According to SevenNet-0 (machine-learned potential), a neutral vacancy on the In sublattice (V_{In}) (site 3 of 4) in tetragonal ordered BaIn2.5Al1.5 (P-4m2) (30-atom supercell, referenced to the pure elements) has a defect formation energy of 0.75 eV.
According to PBEsol, a (010)-oriented surface of orthorhombic Ca2GeIn2Sr (Cmcm) (film thickness 5.8 Å) has a density of states N(E) averaged over approximately EF ± 0.2 eV of 0.551 states/eV per atom.